Sr2TeSe (space group P4/mmm) | LDA (VWN) (remark: doubtful: it includes the strain energy of another functional's geometry) | energy of mixing from SrSe and SrTe in the Fm-3m structure 41.84 meV/atom